Simulation summary

C7H5As in Pc; PET-OMAD-S+D3(BJ) (machine-learned potential); incompressibility: 9 GPa